Simulation summary

compound, case, theory, WBO(W–F), W–OH₂ bond order (Wiberg)
aqueous [WF4(H2O)2], "octahedral, triplet", ωB97M-V/SMD//B3LYP-D4 with no outer waters, 0.62, 0.38